Computed values

- bilayer of H-MoSTe (S-Mo-Te from the bottom) on H-MoSTe (Te-Mo-S from the bottom) midway between AbA BcB and AbA CaC stacking, stacking written from the bottom layer up, anion sites capitalized: rev-vdW-DF2 (remark: not checked against measurements; sensitive to the choice of valence shells) energy relative to AbA BcB stacking 19.40 meV per unit cell, d_int (distance between the layers' facing atomic planes) 3.024 Å